Al2Ti in Cmmm, neutral Ti monovacancy, 36-atom simulation cell, Ti-rich chemical potentials / PBEsol / energy of formation: 2.21 eV
Ga2AlAs3 in P3m1, neutral As vacancy (next to 1 Al and 3 Ga), 24-atom cell, from the pure elements / PBE / energy of formation: 2.98 eV